First-principles data

PET-OMAD-S (machine-learned potential) gives Au2K2ICl3 (space group Cm) a bulk modulus K of 7 GPa.

MACE-MPA-0 (machine-learned potential) predicts that MoVTa2 (space group Fm-3m) has a bulk modulus K of 221 GPa.

MACE-MPA-0 (machine-learned potential) predicts that HfTiMnRh (space group P4mm) has a bulk modulus K of 169 GPa.

PET-MAD-S 1.6+D3(BJ) (machine-learned potential) predicts that Zn2MgS2Te (space group P3m1) has a bulk modulus K of 60 GPa.

r2SCAN meta-GGA gives WHfZrO6 (space group P312) a bulk modulus K of 227 GPa.

MACE-MPA-0 (machine-learned potential) predicts that SnInAu2 (space group Pm) has a bulk modulus K of 62 GPa.

PET-MAD-S 1.6 (machine-learned potential) predicts that AlRhMoNb (space group P4mm) (remark: doubtful: the cell is unstable against strain in DFT) has a bulk modulus K of 187 GPa.

SevenNet-l3i5 (machine-learned potential) gives IrCoGe2 (space group Pmc21) a bulk modulus K of 152 GPa.

DFT (PBEsol) gives Sr2H2BrI (space group P4mm) a bulk modulus K of 29 GPa.

MACE-MPA-0 (machine-learned potential) predicts that Ni2TaP2 (space group P-3m1) has a bulk modulus K of 156 GPa.

DFT (PBEsol) gives BaInAl (space group I4/mmm) a bulk modulus K of 29 GPa.

DFT (PBEsol) predicts that AgBaO4 (space group P-1) (remark: doubtful: it relaxed to a cell whose proportions differ from the given one's by over 8%) has a bulk modulus K of 48 GPa.

DFT (PBEsol) predicts that RhNiZn2 (space group P4/mmm) has a bulk modulus K of 187 GPa.

DFT (PBEsol) gives Cd3AuBa (space group I4mm) a bulk modulus K of 51 GPa.

DFT (PBEsol) gives Sn2Sc6C (space group Fm-3m) a bulk modulus K of 82 GPa.

MACE-MPA-0 (machine-learned potential) gives Ca2BaO3 (space group Immm) a bulk modulus K of 86 GPa.

DFT (PBEsol) predicts that Ga5In2Sb7 (space group I-4m2) has a bulk modulus K of 48 GPa.

MACE-MPA-0 (machine-learned potential) gives Ca3SrS4 (space group Cmmm) a bulk modulus K of 55 GPa.

DFT (PBEsol) gives SrInAlTe4 (space group P4/nbm) a bulk modulus K of 25 GPa.

HSE06 hybrid DFT gives Ta3In (space group P4/mmm) a bulk modulus K of 171 GPa.

HSE03 gives In3Zr4 (space group P6/mmm) a bulk modulus K of 104 GPa.

r2SCAN meta-GGA gives beta-Lu2Si2O7 a bulk modulus K of 158 GPa.

r2SCAN meta-GGA predicts that La2Ag6AlGa3 (space group P-6m2) has a bulk modulus K of 85 GPa.

Stillinger-Weber (force field) gives Cd5S3Te2 (space group C2) a bulk modulus K of 52 GPa.

DFT (PBEsol) gives FeIr2Rh2 (space group Cm) (remark: not the ground state) a bulk modulus K of 292 GPa.

AM05 gives Ag3PSe4 (space group P-43m) a bulk modulus K of 52 GPa.

MACE-MPA-0 (machine-learned potential) gives Zn5MgS2Se4 (space group Cm) a bulk modulus K of 59 GPa.

r2SCAN meta-GGA gives Sc2Te3 (space group C2/c) a bulk modulus K of 41 GPa.

DFT (PBEsol) gives MgCdHg2Te4 (space group I-42m) a bulk modulus K of 40 GPa.

PET-OMAD-S (machine-learned potential) gives Al2CaSb2 (space group R-3m) a bulk modulus K of 48 GPa.

rVV10 gives TiVBr6 (space group P-31m) a bulk modulus K of 18 GPa.

DFT (PBEsol) gives Al5PAs4 (space group I-4m2) a bulk modulus K of 75 GPa.